Computed values

Crystal; Space group; Case; Method; Room-temperature resistivity [uOhm cm]
Au3Zn; P-6m2; -; r²SCAN; 9.4
Mo2RuAl3; #194; -; PBEsol; 41.4
TaNbCN; #51; -; r²SCAN; 27.8
AgB; #139; -; r²SCAN; 12.8
ordered Hf2In0.5Al0.5; #187; using the Sc4InAl cell parameters; r²SCAN; 69.2
W2RuIr; #139; -; r²SCAN; 11.5
NbRh2Al; #123; -; PBEsol; 11.9
ScZrPd4Ga2; #187; -; r²SCAN; 32.6
RuRh4Al5; #123; using the RuCo4Al5 cell parameters; r²SCAN; 3.7
ZrTaAlC; P63mc; -; PBEsol; 16.9
CaCo2BP; #107; -; PBEsol; 16.6
TiCu2Si; #216; -; PBEsol; 49.6
AgPd5Al4; #123; -; PBEsol; 7.9
V3C; #63; -; r²SCAN; 20.3
Sc3Ir2Ag; #65; -; r²SCAN; 11.3
ordered ScTe0.5S0.5; #194; -1.2% (0001) biaxial strain; r²SCAN; 32.7